[vdW-DF2] Nb₃Mo₉Al₄ (space group P4̄m2), neutral Mo-site vacancy (site 3 of 3), 32-atom simulation cell, with respect to the elemental phases (remark: doubtful: it includes the strain energy of another functional's geometry): defect formation energy = 1.79 eV
[r2SCAN] PtAg₅ (space group P4/mmm), neutral Ag-site vacancy (site 2 of 3), platinum-rich, 24 atoms/cell: defect formation energy = 0.80 eV
[PBEsol] Hf8Ga2C3N3 (space group P-3m1), neutral N vacancy (site 2 of 2), 48-atom cell, from the pure elements: defect formation energy = 4.26 eV
[MS1] In3AlP2Sb2 (space group Fmm2), neutral Sb interstitial, 32-atom cell, from the pure elements (remark: doubtful: it includes the strain energy of another functional's geometry): defect formation energy = 2.93 eV
[r2SCAN] Sn₅Ge₇ (space group P2), neutral Ge-site vacancy (site 2 of 4), tin-rich, 24 atoms/cell: defect formation energy = 1.70 eV
[MACE-MPA-0 (machine-learned potential)] Na5H4F (space group R-3m), neutral H interstitial, 30-atom cell, from the pure elements: defect formation energy = 1.08 eV
[HSE06] La₄SSe₅ (space group Immm), neutral Se-site vacancy (site 1 of 2), 30-atom simulation cell, with respect to the elemental phases (remark: doubtful: it includes the strain energy of another functional's geometry): defect formation energy = 4.04 eV
[BEEF-vdW] Mg₃Y₃AuAgCu (space group P3), neutral Ag self-interstitial, 27-atom simulation cell, with respect to the elemental phases (remark: doubtful: it includes the strain energy of another functional's geometry): defect formation energy = 1.52 eV